Calculated properties

Within r²SCAN, rhombohedral Ba₆Ca₆Mg(CO₃)₁₃ [R3, No. 146] is found to have a basal-plane hole effective mass of 14 m₀.
rhombohedral Hf-Fe-Co-Ga compound HfFe₃Co₈Ga₄ [R-3m, No. 166] was studied in r²SCAN, where its E_f equals -0.3 eV per atom.
Within r²SCAN, La12Co6Pd [Im-3] is found to have a V/N of 27 Å³/atom.
trigonal lithium iridium thallium hydride (LiIrTl₂H₆) [P-3m1, No. 164] was studied in HSE, where its calculated E_g (direct) equals 3.20 eV, its calculated band gap with SOC equals 2.46 eV and its calculated lowest direct energy gap with spin–orbit effects equals 3.11 eV.
Within r²SCAN, tetragonal scandium indium silicide (Sc₂InSi₂) [P4/mbm, No. 127] is found to have an E_f of -0.6 eV per atom.
BiScNpO6 [P-31c] was studied in r²SCAN, where its conduction-band effective mass equals 2.20 m₀.
triclinic C₁₅H₁₈Cl₂O₃ [P-1, No. 2] was studied in r2SCAN+rVV10 shifted to the HSE06 gap, where its refractive index at 589 nm in a direction 55° from the b axis equals 1.58, its n(589 nm) at 38° from the a axis equals 1.75 and its refractive index (589 nm, 32° from c) equals 1.78.
tetragonal niobium aluminum antimonide (Nb₄AlSb₂) [I4/mcm, No. 140] was studied in r²SCAN, where its reflectance at 450 nm equals 52 %, its reflectance at 550 nm equals 53 %, its reflectance at 633 nm equals 53 % and its reflectance at 650 nm equals 54 %.
Within r2SCAN + spin-orbit coupling, orthorhombic aluminum rhodium selenide (AlRhSe₃) [Pnma, No. 62] is found to have a spin-splitting energy ΔE (VB) of 0.00 meV, a linear-in-k valence-band spin-splitting parameter of 0.00 eV Å, a CB spin splitting of 0.00 meV and a spin-splitting coefficient α_CB of 0.00 eV Å.
Within r²SCAN, Y3Rh2Ga9 [Immm] is found to have a Bader volume averaged over Y sites of 15.5 Å^3, a Bader volume averaged over Rh sites of 19.9 Å^3 and a Bader volume averaged over Ga sites of 17.8 Å^3.
tetragonal copper mercury oxide (Cu₂HgO₄) [I4₁/a, No. 88] was studied in r²SCAN, where its compression modulus equals 142 GPa.
Within r2SCAN+rVV10, trigonal potassium silver titanium bromide (KAgTiBr₆) [P-31c, No. 163] is found to have a mean Bader effective charge Q_B of K of 0.85 e, a mean Bader effective charge Q_B of Ag of 0.56 e, a mean Bader effective charge Q_B of Ti of 1.95 e and a mean Bader effective charge Q_B of Br of -0.56 e.
Within r2SCAN+U, rhombohedral nickel(II) stannate (NiSnO₃) [R-3, No. 148] is found to have a net spin moment of 0.0 Bohr magnetons per atom.
Within r²SCAN, monoclinic Ba-Ir-Sn compound Ba₂Ir₂Sn [C2/c, No. 15] is found to have a compression modulus of 67 GPa.
ScZrPdZn [P4mm] was studied in r²SCAN, where its compression modulus equals 111 GPa.
Within r²SCAN, tetragonal ordered Hf₀.₂Zr₀.₈Fe [P4/mmm, No. 123] is found to have a V/N of 16 Å³/atom.
Within r²SCAN, cubic lanthanum cobalt silicide (La₁₂Co₆Si) [Im-3, No. 204] is found to have a DOS at E_F of 0.66 per eV per atom.
Within r²SCAN, tetragonal ZrGeTe [P4/nmm, No. 129] is found to have a C11 of 169 GPa, a C12 of 39.0 GPa, a C13 of 18.8 GPa, a C33 of 21.5 GPa, a C44 of 23.7 GPa and a C66 of 75.3 GPa.
Li2CuP4O12 [P-1] was studied in r²SCAN, where its energy above the convex hull equals 9 meV atom⁻¹, its cohesive energy E_c equals 5.11 eV per atom and its theoretical density equals 2.90 g/cm^3.
MgMn2O4 [Imma] was studied in r2SCAN+U, where its C44 equals 79.0 GPa, its C55 equals 87.3 GPa and its C66 equals 40.1 GPa.
Within r²SCAN, Y12Co6Al [Im-3] is found to have a V/N of 24 Å³/atom.
Within r2SCAN+rVV10, monoclinic tetraphosphorus hexasulfide (P₄S₆) [P2₁/m, No. 11] is found to have a VB1–VB2 splitting of 0.00 eV.
Within r²SCAN, cubic potassium calcium plutonium oxide (K₂CaPuO₆) [Fm-3m, No. 225] is found to have a Bader volume averaged over K sites of 18.7 Å^3, a Bader volume averaged over Ca sites of 11.6 Å^3, a Bader volume averaged over Pu sites of 12.2 Å^3 and a Bader volume averaged over O sites of 15.7 Å^3.
Within HSE, elpasolite Rb₂NaScF₆ is found to have a calculated E_g (direct) of 9.38 eV and a calculated band gap with SOC of 9.36 eV.